Calculated properties

r2SCAN+rVV10 run on Si2H6 adsorbed on fluorinated β-Ga2O3(010), with 2.9 terminal F and 8.7 bridging F per nm², coverage 0.73 per nm², intact (remark: the surface is metastable, as it has a lower form; at best metastable, as a reacted form is lower in r2SCAN+rVV10) finished: d_min(H_ads-Ga_surf) = 1.80 Å, largest change in silicon-hydrogen bond length on adsorption = 0.040 Å, largest change in Si-Si bond length on adsorption = 0.012 Å